DFT results

* rhombohedral NiNa<sub>2</sub>Mn<sub>2</sub>O<sub>6</sub> (R3, rhombohedral): PET-OMat-S+D3(BJ) (machine-learned potential) (remark: without LO-TO splitting) highest phonon wavenumber at q = 0 (without LO–TO splitting) 595 cm-1
* trigonal VPt<sub>2</sub>SSe<sub>5</sub> (P3m1, trigonal), on the lattice of TaPt2SSe5: BEEF-vdW (remark: doubtful: it relaxed to a cell whose proportions differ from the given one's by over 8%) net magnetization 0.12 μB/atom
* orthorhombic Zr<sub>2</sub>VN<sub>3</sub> (Immm, orthorhombic): r²SCAN net magnetization 0.33 μB/atom
* hexagonal HfPtIn (P-62m, hexagonal): GGA-PBEsol mass density 14.39 g/cm³, avg. NN distance r<sub>NN</sub> 2.760 Å, unit cell dimension a 7.403 Å, unit-cell edge length c 3.562 Å, ⟨d⟩ from the Hf site to its 11 NNs 3.014 Å